First-principles data

tetragonal CsRh$_6$Al$_4$Te$_2$ (No. 123); r²SCAN; mean atomic volume: 19 Å3/atom
triclinic DyYGaAlO$_6$ (No. 2); r²SCAN; mean atomic volume: 11 Å3/atom